DFT results

tetragonal Zr8Si in No. 139 | MACE-MPA-0 (machine-learned potential) (remark: doubtful: it relaxed to a cell whose proportions differ from the given one's by over 8%) | C44: 51.16 GPa | max. Γ phonon freq. (computed cell): 251.1 cm-1 | Voigt-Reuss-Hill Poisson ratio ν_VRH: 0.376 | longitudinal sound velocity vl (polycrystalline): 4.483 km/s | S-wave velocity of the polycrystalline material: 2.002 km/s | Debye temperature (elastic): 241.0 K
Ca4H6BrCl in C2/m | sX-LDA (remark: doubtful: it includes the strain energy of another functional's geometry) | mixing energy relative to Ca2H3Br and Ca2H3Cl in the P-3m1 structure: 2.988 meV per atom
monoclinic MgCuAgZn6 in No. 8 | HSE06 | DOS within ~0.4 eV of EF: 0.224 states/eV per atom
monoclinic ordered In0.625Al0.375Sb in No. 8, neutral Sb vacancy (site 6 of 8), 48-atom cell, chemical potentials of the pure elements | HSE06 (remark: doubtful: it includes the strain energy of another functional's geometry) | E_f: 2.92 eV
monoclinic Hf2Ti3Ge4 in No. 14, (0 1 0) surface, 10.3 Å thick film | HSE06 (remark: doubtful: it includes the strain energy of another functional's geometry) | specific surface energy: 2.24 J/m2
Ca4Rh2Zn3 in C2/m, (001) surface, 13.1 Å film | LDA (remark: doubtful) | DOS within ~0.2 eV of EF: 0.591 states/eV per atom
tetragonal GdCoSi3 in No. 107, substitutional Bi on the Si site (5-fold site), 1-in-15 replacement | PBEsol | substitution energy E_sub: 2.17 eV
monoclinic Pb2SO4F2 in No. 15, (0 0 1) surface, 8.2 Å thick film | PBEsol | specific surface energy: 0.27 J/m2